Crystal	Symmetry	Case	observed	Method	Remark	ΔH_f [eV per atom]
magnesium oxide	F-43m	-	MgO (periclase, Fm-3m): formation enthalpy = -601.24 kJ/mol (298.15 K)	LDA	-	-2.9
SnGe7	P-43m	-	-	GGA-PBEsol	-	0.0
spinel tricobalt tetrasulfide	-	-	formation enthalpy = -358.99 kJ/mol (298 K)	GGA-PBEsol	-	-0.6
SnBiSbS4	I-4m2	-	-	WC	doubtful: it includes the strain energy of another functional's geometry	-0.3
Co6InO8	I4/mmm	-	-	PBE+U	-	-1.2
AgAl	P-6m2	-	-	GGA-PBEsol	-	-0.1
Ba2LaCu2InO7	Pmm2	-	-	GGA-PBE	-	-2.0
InGaNSb	Pmm2	-	-	LDA	doubtful: it includes the strain energy of another functional's geometry	0.0
AlPb2PS6	Fm-3m	-	-	GGA-PBE	doubtful: it includes the strain energy of another functional's geometry	-0.2
Re2STe3	P-3m1	-	-	rev-vdW-DF2	-	0.1
MgZnSiO4	I212121	-	-	SevenNet-l3i5 (machine-learned potential)	-	-2.4
Sc2AgCu	P4mm	-	-	GGA-PBE	doubtful: it includes the strain energy of another functional's geometry	-0.1
RbSrVO4	P2_12_12_1	-	-	PBE+U	-	-2.8
ZrMoN2	P-6m2	-	-	PET-MAD-S 1.6 (machine-learned potential)	-	-1.1
MoWP2Br2	P-6m2	-	-	PBE+D3(BJ)	-	0.0
MoNbN2	P4/mmm	-	-	GGA-PBEsol	-	-0.7
Na2CaH2Cl2	P4/mmm	-	-	LDA	-	-1.3
PbSi4C3Ge2	I-4m2	-	-	GGA-PBEsol	-	0.5
CdSr3F8	C2/m	-	-	GGA-PBEsol	-	-3.5
SnSSe	-	ultrathin sheet	-	r²SCAN	-	-0.4
BaMgSe2O7	Ama2	-	-	GGA-PBE	-	-1.5
HgBe5Te6	Cm	-	-	WC	doubtful: it includes the strain energy of another functional's geometry	-0.3
Ir2NiAg2Cu7	Pmm2	-	-	GGA-PBE	doubtful: it includes the strain energy of another functional's geometry	0.2
Pb2TiHfO6	I4mm	-	-	MACE-MPA-0 (machine-learned potential)	-	-2.6